Computed values

With PBE+D3(BJ), we obtain for a freestanding sheet of tantalum zirconium sulfide TaZrS4 (space group P2/m, No. 10) (2-layer slab) a computed band gap of 0.0 eV.

Calculations on neutral antisite Pd on the Na sublattice (Pd_Na) in Na-Pd-Au-Pb compound Na4Pd3AuPb4 (space group C222, No. 21) (simulation box of 24 atoms) with PBEsol yield a mean outward shift of the defect site's first shell of neighbours of -0.067 Å and a largest shift of a host atom of 0.725 Å.

Calculations on a freestanding sheet of In2SbI (space group P6_3mc, No. 186) (1L) with PBE+D3(BJ) (remark: doubtful) yield an electron affinity of 3.9 eV.

Calculations on a W atom occupying a Ti lattice site (W_Ti) (next to 6 N) in Ti2CN (space group R-3m, No. 166) (with 25% tungsten) with optB88-vdW yield a density of states within about 0.4 eV of the Fermi level of 0.343 states/eV per atom.